## tetragonal (P42/nmc) Hf$_{0.5}$Zr$_{0.5}$O$_2$:Lu with Lu at a cation-site fraction of 6.25% and compensating V_O at an O-site fraction of 1.56%, stress-free, Hf$_{15}$Zr$_{15}$Lu$_2$O$_{63}$ SQS supercell, one configuration
r2SCAN+rVV10 results
volumetric mass density: 8.427 g/cc
effective IR-active phonon frequency: 201 cm-1

## non-crystalline Ru$_{80}$O$_{20}$, liquid-quenched
DFT-PBEsol results
remark: a learned potential made the glass
density d: 10.9 g/cc

## Sr-doped m-HfO$_2$ (P21/c), 3.12 cat% Sr, with 1.56% compensating O vacancies, epitaxially strained to the (001) plane of the polar phase at -3% biaxial strain, in its own lowest-energy orientation, single Hf$_{31}$SrO$_{63}$ SQS
r2SCAN+rVV10 results
volumetric mass density: 10.397 g/cc
effective IR-active phonon frequency: 361 cm-1

## monoclinic (P21/c) Hf0.5Zr0.5O2 with Mg on 3.12% of the cation sites and compensating vacancies on 1.56% of the O sites, clamped to the polar phase's (001) plane at 0% biaxial strain, in its own lowest orientation, one quasi-random Zr16Hf15MgO63 cell
r2SCAN+rVV10 results
volumetric mass density: 7.805 g/cc
effective IR-active phonon frequency: 349 cm-1

## solid Ti(C5H5)2(CH3Se)2 (CH3Se has SMILES C[Se-]), crystallizing as discrete molecules in P41212, with Z = 4 for the primitive cell
rev-vdW-DF2 results
mass per unit volume: 1.926 g/cc
lattice constant a: 9.374 Å
lattice constant c: 14.367 Å
Γ-point frequency of the lowest optical branch: 18 cm-1

## oxygen-deficient m-HfO$_2$, S.G. P21/c, 1.56% of the oxygen sublattice vacant without charge compensation, σ = 0, Hf$_{32}$O$_{63}$ supercell
r2SCAN+rVV10 results
volumetric mass density: 10.206 g/cc
effective IR-active phonon frequency: 349 cm-1

## Ca-doped m-ZrO$_2$ (P21/c), 3.12 cat% Ca, with 1.56% compensating O vacancies, epitaxially strained to the (111) plane of the polar phase at +2% biaxial strain, in its own lowest-energy orientation, single Zr$_{31}$CaO$_{63}$ SQS
r2SCAN+rVV10 results
volumetric mass density: 5.895 g/cc
effective IR-active phonon frequency: 337 cm-1

## monoclinic (P21/c) ZrO2 with N on 3.12% of the anion sites and H on 3.12% of the anion sites, σ = 0, Zr$_{32}$O$_{60}$N$_2$H$_2$ supercell
r2SCAN+rVV10 results
volumetric mass density: 5.771 g/cc
effective IR-active phonon frequency: 362 cm-1

## solid Ti(C16H22N2Si)(NMe2)2 (C16H22N2Si has SMILES Cc1c(C)c(C)[c-]([Si](C)(C)[N-]c2ccccn2)c1C), molecular solid crystallizing in P21/c, primitive cell containing 4 formula units
rev-vdW-DF2 results
mass per unit volume: 1.263 g/cc
lattice constant along the unique axis: 16.931 angstrom

## NiAl in Pm$\bar{3}$m, aluminum atoms randomly occupying nickel lattice sites, defect-to-lattice-site ratio 2.8:100, corresponding to 6% of the nickel positions
DFT-PBEsol results
crystallographic density D$_x$: 5.85 g/cc
(V − V$_{perfect}$)/V$_{perfect}$ at equal number of lattice sites (uncertainty ≥ 0.5 pp): 2.1 %

## TaC in Fm$\bar{3}$m, random distribution of carbon vacancies, defect-to-lattice-site ratio 12.0:100, corresponding to 24% of the carbon positions
DFT-PBEsol results
crystallographic density D$_x$: 14.8 g/cc
(V − V$_{perfect}$)/V$_{perfect}$ at equal number of lattice sites (uncertainty ≥ 0.5 pp): -2.5 %

## w-Al$_{0.75}$Sc$_{0.25}$N:Y with Y at 16.7% of cation sites, (0001) film, in-plane biaxial strain 0%, a single quasi-random Al$_{28}$Sc$_{12}$Y$_8$N$_{48}$ configuration
r2SCAN+rVV10 results
volumetric mass density: 3.766 g/cc
effective polar phonon wavenumber perpendicular to c: 562 cm-1
effective IR-active phonon frequency for E ∥ c: 445 cm-1

## solid Rh(C8H12)(C9H7) (C8H12 has SMILES CC1=C(C)C(C)=C1C, C9H7 has SMILES c1cc[c-]2cccc2c1), molecular crystal, space group P21, 2 formula units per primitive cell, hypothetical packing copied from the Co analogue
rev-vdW-DF2 results
mass per unit volume: 1.554 g/cc
lattice constant along the unique axis: 8.061 angstrom
Γ-point frequency of the lowest optical branch: 34 cm-1

## tetragonal (P42/nmc) HfO2 with Gd on 6.25% of the cation sites and compensating vacancies on 1.56% of the O sites, clamped to the polar phase's (111) plane at -2% biaxial strain, in its own lowest orientation, one quasi-random Hf30Gd2O63 cell
r2SCAN+rVV10 results
remark: the tetragonal cell is distorted, and is tetragonal only on average
volumetric mass density: 10.318 g/cc
effective IR-active phonon frequency: 252 cm-1

## solid In2(C7H10F6NO2)2(Me)4 (C7H10F6NO2 has SMILES COCCNCC([O-])(C(F)(F)F)C(F)(F)F), molecular solid crystallizing in P21/c, primitive cell containing 2 formula units
rev-vdW-DF2 results
mass per unit volume: 1.946 g/cc
lattice constant along the unique axis: 11.953 angstrom
Γ-point frequency of the lowest optical branch: 19 cm-1

## wurtzite GaN co-doped with Li (8.33% of cation sites) and Si (16.7% of cation sites), stress-free, Ga$_{36}$Si$_8$Li$_4$N$_{48}$ SQS supercell, one configuration
r2SCAN+rVV10 results
volumetric mass density: 5.466 g/cc
effective polar phonon wavenumber perpendicular to c: 561 cm-1
effective IR-active phonon frequency for E ∥ c: 552 cm-1

## monoclinic P21/c HfO$_2$, epitaxially strained to the (101) plane of the polar phase at -2% biaxial strain, in its own lowest-energy orientation
r2SCAN+rVV10 results
remark: the monoclinic phase is strongly distorted
volumetric mass density: 10.097 g/cc
effective IR-active phonon frequency: 252 cm-1

## TiSi$_2$ in Fddd, titanium atoms randomly occupying silicon lattice sites, defect-to-lattice-site ratio 11.9:100, corresponding to 18% of the silicon positions
DFT-PBEsol results
remark: a cell changed shape, which a film might not allow
crystallographic density D$_x$: 4.29 g/cc
(V − V$_{perfect}$)/V$_{perfect}$ at equal number of lattice sites (uncertainty ≥ 0.5 pp): 4.0 %

## Mo$_2$N in I4$_1$/amd, silicon atoms randomly occupying molybdenum lattice sites, defect-to-lattice-site ratio 12.0:100, corresponding to 18% of the molybdenum positions
DFT-PBEsol results
remark: the perfect host distorts too; even the perfect host changes shape in PBEsol, so it may not keep this structure; a cell changed shape, which a film might not allow
crystallographic density D$_x$: 8.66 g/cc
(V − V$_{perfect}$)/V$_{perfect}$ at equal number of lattice sites (uncertainty ≥ 0.5 pp): -2.4 %

## (Gd,Sc):HfO$_2$, tetragonal P42/nmc, 3.12% Gd plus 3.12% Sc cation-site substitution with compensating vacancies on 1.56% of O sites, stress-free, Hf$_{30}$GdScO$_{63}$ SQS supercell, one configuration
r2SCAN+rVV10 results
remark: the tetragonal cell is distorted, and is tetragonal only on average
volumetric mass density: 10.243 g/cc
effective IR-active phonon frequency: 219 cm-1

## solid Sc(acac)3, molecular crystal, space group Pbca, 8 formula units per primitive cell, hypothetical packing copied from the V analogue
rev-vdW-DF2 results
mass per unit volume: 1.361 g/cc
smallest of the lattice parameters a, b and c: 13.412 angstrom
intermediate lattice parameter: 15.136 angstrom
lattice constant along the longest cell axis: 16.456 angstrom
Γ-point frequency of the lowest optical branch: 20 cm-1

## ZrO$_2$ in the tetragonal P42/nmc phase with 6.25% germanium substitution on the cation sublattice, epitaxially strained to the (111) plane of the polar phase at -3% biaxial strain, in its own lowest-energy orientation, single Zr$_{30}$Ge$_2$O$_{64}$ SQS
r2SCAN+rVV10 results
remark: the tetragonal cell is distorted, and is tetragonal only on average
volumetric mass density: 6.061 g/cc
effective IR-active phonon frequency: 278 cm-1

## wurtzite AlN with Hf on 12.5% of the cation sites and compensating vacancies on 4.17% of the cation sites, stress-free, one quasi-random Al40Hf6N48 cell
r2SCAN+rVV10 results
volumetric mass density: 4.502 g/cc
effective polar phonon wavenumber perpendicular to c: 643 cm-1
effective IR-active phonon frequency for E ∥ c: 480 cm-1

## tetragonal (P42/nmc) HfO2 with Ce on 6.25% of the cation sites, with the dopants filling adjacent cation planes in turn, normal to the polar phase's b axis, stress-free, Hf30Ce2O64 cell
r2SCAN+rVV10 results
volumetric mass density: 10.346 g/cc
effective IR-active phonon frequency: 149 cm-1